Simulation summary

crystal  theory  remark  result
a-Hf0.66Ba0.22Al0.12O1.72  r2SCAN with HSE06's shift  a learned potential made the glass  calculated optical band gap (Tauc) 5.664 eV; n at 633 nm 1.934
amorphous Al46Hf39Sc15 oxide  r2SCAN with HSE06's shift  a learned potential made the glass  calculated optical band gap (Tauc) 5.713 eV; n at 633 nm 1.921
a-Y0.34Hf0.33Si0.33O1.83  r2SCAN with HSE06's shift  a learned potential made the glass  calculated optical band gap (Tauc) 5.903 eV; n at 633 nm 1.853
amorphous Si39Ge26Te35  r2SCAN with HSE06's shift  a learned potential made the glass; this method failed a lab check: Tauc gap, between like materials  calculated optical band gap (Tauc) 0.763 eV
a-Hf0.87Al0.08Si0.05O1.96  r2SCAN with HSE06's shift  a learned potential made the glass  calculated optical band gap (Tauc) 5.528 eV; n at 633 nm 2.036
a-Al0.48Si0.38Hf0.14O1.76  r2SCAN with HSE06's shift  a learned potential made the glass  calculated optical band gap (Tauc) 6.217 eV; n at 633 nm 1.655
a-Ge40Se26Te34  r2SCAN with HSE06's shift  a learned potential made the glass; this method failed a lab check: Tauc gap, between like materials  calculated optical band gap (Tauc) 0.660 eV
amorphous Ge44Se36S20  r2SCAN with HSE06's shift  a learned potential made the glass; this method failed a lab check: Tauc gap, between like materials  calculated optical band gap (Tauc) 1.302 eV
amorphous Ge43Se57  r2SCAN with HSE06's shift  a learned potential made the glass; this method failed a lab check: Tauc gap, between like materials  calculated optical band gap (Tauc) 1.198 eV
a-Ge19Sb39Se18Te24  r2SCAN with HSE06's shift  a learned potential made the glass; this method failed a lab check: Tauc gap, between like materials  calculated optical band gap (Tauc) 0.465 eV
a-Si0.66Ca0.22Y0.12O1.72  r2SCAN with HSE06's shift  a learned potential made the glass  calculated optical band gap (Tauc) 6.654 eV; n at 633 nm 1.607
a-Si0.43Ca0.39Al0.18O1.52  r2SCAN with HSE06's shift  a learned potential made the glass  calculated optical band gap (Tauc) 6.388 eV; n at 633 nm 1.623
a-La0.31Al0.3Zr0.3Nb0.09O1.74  r2SCAN with HSE06's shift  a learned potential made the glass  calculated optical band gap (Tauc) 4.882 eV; n at 633 nm 2.003
a-Ti0.54Zr0.33Ta0.13O2.065  r2SCAN with HSE06's shift  a learned potential made the glass  calculated optical band gap (Tauc) 4.219 eV; n at 633 nm 2.307
a-Al0.56Ca0.25Ge0.19O1.47  r2SCAN with HSE06's shift  a learned potential made the glass  calculated optical band gap (Tauc) 5.177 eV; n at 633 nm 1.693
amorphous Al52B48 oxynitride with 49% N  r2SCAN with HSE06's shift  a learned potential made the glass  calculated optical band gap (Tauc) 4.641 eV; n at 633 nm 1.810
a-Al2O3-GeO2-TiO2 (37.3 mol% GeO2 and 13.4 mol% TiO2, balance Al2O3)  r2SCAN with HSE06's shift  a learned potential made the glass  calculated optical band gap (Tauc) 4.837 eV; n at 633 nm 1.764
a-Bi0.5Si0.5O1.75  r2SCAN with HSE06's shift  a learned potential made the glass  calculated optical band gap (Tauc) 3.882 eV; n at 633 nm 1.947
a-Si0.74Ti0.15B0.11O1.945  r2SCAN with HSE06's shift  a learned potential made the glass  calculated optical band gap (Tauc) 4.772 eV; n at 633 nm 1.562
a-Al0.75Mg0.25OxNy (N/(N+O) = 0.2)  r2SCAN with HSE06's shift  a learned potential made the glass  calculated optical band gap (Tauc) 4.396 eV; n at 633 nm 1.751
a-Y0.94Si0.06O1.53  r2SCAN with HSE06's shift  a learned potential made the glass  calculated optical band gap (Tauc) 5.186 eV; n at 633 nm 1.966
a-Ge23S39Sb38  r2SCAN with HSE06's shift  a learned potential made the glass; this method failed a lab check: Tauc gap, between like materials  calculated optical band gap (Tauc) 0.621 eV
amorphous Al56B44 oxynitride with 39% N  r2SCAN with HSE06's shift  a learned potential made the glass  calculated optical band gap (Tauc) 5.137 eV; n at 633 nm 1.768
a-Si0.62Y0.26B0.12O1.81  r2SCAN with HSE06's shift  a learned potential made the glass  calculated optical band gap (Tauc) 6.521 eV; n at 633 nm 1.614
a-TiO2-HfO2-Ta2O5 (31.2 mol% HfO2 and 4.2 mol% Ta2O5, balance TiO2)  r2SCAN with HSE06's shift  a learned potential made the glass  calculated optical band gap (Tauc) 3.996 eV; n at 633 nm 2.278
a-Zr0.94Al0.06O1.97  r2SCAN with HSE06's shift  a learned potential made the glass  calculated optical band gap (Tauc) 5.107 eV; n at 633 nm 2.177
amorphous Bi52Ta48 oxide  r2SCAN with HSE06's shift  a learned potential made the glass  calculated optical band gap (Tauc) 3.912 eV; n at 633 nm 2.269
a-Zn0.52Sn0.37W0.11O1.59  r2SCAN with HSE06's shift  a learned potential made the glass  calculated optical band gap (Tauc) 3.123 eV; n at 633 nm 2.064
amorphous Hf82La18 oxynitride with 32% N  r2SCAN with HSE06's shift  a learned potential made the glass  calculated optical band gap (Tauc) 3.418 eV; n at 633 nm 2.337
a-Si0.72Ti0.16Al0.12O1.94  r2SCAN with HSE06's shift  a learned potential made the glass  calculated optical band gap (Tauc) 4.748 eV; n at 633 nm 1.597
Ti-La-Nb-O glass (cation ratio Ti:La:Nb = 79:13:8)  r2SCAN with HSE06's shift  a learned potential made the glass  calculated optical band gap (Tauc) 4.039 eV; n at 633 nm 2.371
a-Sn0.62Ga0.2Hf0.1Si0.08O1.9  r2SCAN with HSE06's shift  a learned potential made the glass  calculated optical band gap (Tauc) 2.814 eV; n at 633 nm 1.993